{"formula": "H-terminated Si(110) (except at the reaction site)", "case": "reaction GeH3SiH3(g) → GeH2SiH3* + H* (dissociative adsorption) at two bonded surface atoms (bare Si and bare Si), 1.25 nm² cell", "xc": "transition-state theory on HSE06-D3(BJ)//r2SCAN+rVV10 with a CCSD(T) cluster correction", "remark": "r2SCAN+rVV10 missed its lab check on barriers", "log10 of the rate of crossing the barrier in s⁻¹ (from the gas at 1 Torr, per free site, 400 °C)": 1.4, "log10 of the rate of crossing the barrier in s⁻¹ (from the gas at 1 Torr, per free site, 600 °C)": 1.4, "log10 of the rate of crossing the barrier in s⁻¹ (from the gas at 1 Torr, per free site, 800 °C)": 1.5, "log10 of the rate of crossing the barrier in s⁻¹ (from the gas at 1 Torr, per free site, 1000 °C)": 1.5, "log10 of the rate constant of crossing the barrier in s⁻¹ (from the adsorbed state, 400 °C)": 9.3, "log10 of the rate constant of crossing the barrier in s⁻¹ (from the adsorbed state, 600 °C)": 10.0}